HSE06 predicts that KLiAgPS4 in I-4 has a theoretical VBM–CBM gap of 2.98 eV.
r²SCAN predicts that La2Ir7 in P6_3/mmc has a theoretical VBM–CBM gap of 0.00 eV.
r²SCAN gives Co3Ga in Pmmn a theoretical VBM–CBM gap of 0.00 eV.
HSE06 gives Ca2Pt2Sn in C2/c a theoretical VBM–CBM gap of 0.00 eV.
r²SCAN predicts that KLi4Ag3F12 in Im-3 has a theoretical VBM–CBM gap of 0.00 eV.
GW (G0W0 from r2SCAN) gives Mg5Ni3O8 in R-3m a theoretical VBM–CBM gap of 5.32 eV.
HSE06 predicts that NaAgMnTe2 in P3m1 has a theoretical VBM–CBM gap of 1.78 eV.
HSE06 gives Ta2PtTe6 in C2/m a theoretical VBM–CBM gap of 0.00 eV.
r2SCAN+rVV10 gives RbBaHgBi in F-43m a theoretical VBM–CBM gap of 0.89 eV.
HSE06 predicts that CdNi2TeO6 in R3 has a theoretical VBM–CBM gap of 2.89 eV.
r2SCAN+U+rVV10 predicts that Mn3F8·12H2O in P-1 has a theoretical VBM–CBM gap of 1.32 eV.
HSE06 predicts that FePd8In2 in Immm has a theoretical VBM–CBM gap of 0.00 eV.
HSE06 gives BaLaSb2S6 in P2_1/c a theoretical VBM–CBM gap of 1.75 eV.
HSE06 predicts that Ni2Pt5Si in Pbam has a theoretical VBM–CBM gap of 0.00 eV.
r2SCAN+rVV10 gives Ba7AsS5 in Cmcm a theoretical VBM–CBM gap of 0.00 eV.
HSE06 gives Hf3O3N2 in Cmc21 a theoretical VBM–CBM gap of 4.58 eV.
HSE06 predicts that RbNa3(O2)4 in I4/mmm has a theoretical VBM–CBM gap of 1.02 eV.
HSE06 gives Na4(O2)3 in Cc a theoretical VBM–CBM gap of 0.19 eV.
HSE06 predicts that UGeSe4 in P2/m has a theoretical VBM–CBM gap of 0.81 eV.
HSE06 predicts that Re2Sb4O13 in P-1 has a theoretical VBM–CBM gap of 3.69 eV.
r²SCAN predicts that FeCuAl in P4/nmm has a theoretical VBM–CBM gap of 0.00 eV.
HSE06 predicts that KCeCu2P2 in P-3m1 has a theoretical VBM–CBM gap of 0.00 eV.
HSE06 gives Ba2FeO3F in P4/nmm a theoretical VBM–CBM gap of 3.81 eV.
r²SCAN predicts that Ta3Nb3Sb2 in Pmm2 has a theoretical VBM–CBM gap of 0.00 eV.
HSE06 predicts that Sc2AsP in P4/mmm has a theoretical VBM–CBM gap of 0.00 eV.
HSE06 gives Na3Sr2PaS6 in C2/m a theoretical VBM–CBM gap of 3.36 eV.
HSE06 gives Li4Au3F12 in Im-3 a theoretical VBM–CBM gap of 0.00 eV.
HSE06 gives C16H13NO5 in P-1 a theoretical VBM–CBM gap of 2.32 eV.
r²SCAN gives TlCuMnS3 in P2_1/m a theoretical VBM–CBM gap of 0.00 eV.
HSE06 gives Be3WN4 in Pmn2_1 a theoretical VBM–CBM gap of 4.11 eV.
r²SCAN gives Er2Pd2In in P4/mbm (remark: 4f levels left out) a theoretical VBM–CBM gap of 0.00 eV.
HSE06 predicts that CaCuCrS3 in P21/m has a theoretical VBM–CBM gap of 1.45 eV.